Calculated properties

Pt$_2$Si/CdSe (000$\bar{1}$) stack
functional: r2SCAN with HSE06 band edges
remark: this method failed a lab check: a barrier's change between two contacts on one III–V crystal; this method failed a lab check: a barrier's change between two nitrides or other such compounds on Si or Ge
φ$_{Bn}$: 0.29 eV
φ$_{Bp}$: 1.13 eV

B_Si at the TiN(001)/Si(001) interface, areal density 1.35 × 10¹⁴ cm⁻²
functional: HSE06
remark: an idealized interface; the same calculation in r2SCAN failed its lab check
Φ$_{Bn}$: 0.93 eV
p-type Schottky barrier height: 0.22 eV

film of GeTe (100) [Fm$\bar{3}$m] on C (111) [Fd$\bar{3}$m]
functional: r2SCAN+rVV10
smallest cross-interface atomic separation: 2.08 angstrom

film of B$_{13}$C$_2$ (01$\bar{1}$2) [R$\bar{3}$m] on CaTiO$_3$ (010) [Pnma]
functional: r2SCAN+rVV10
remark: this method failed a lab check: work of separation
ideal work of separation: 3.52 J m-2